First-principles data

At the r2SCAN level, Nb11WB12 (space group Amm2) shows a cell volume per atom of 11.3 A^3/atom.

At the the study of a defect in HSE06 (with r²SCAN's lattice and size correction) level, a phosphorus atom occupying a silicon lattice site (P(Si)) in chalcopyrite MgSiAs2 shows an ionisation energy of the P donor (E_CBM − ED) from HSE06 of 0.24 eV, an EA − E_VBM of the defect (HSE06) of 1.57 eV and a HSE06 trap depth of the deepest defect level, relative to the nearest band edge of 0.24 eV.

At the BEEF-vdW level, a hydrogen interstitial defect (H(i)) in intermetallic TiZnGa2 (space group #123) shows a change in total cell magnetisation on addition of one hydrogen atom of 0.00 μ_B.

At the r²SCAN+rVV10 level, Na2PbO6H6 (space group #148) shows a net spin moment of 0.00 Bohr magnetons per atom.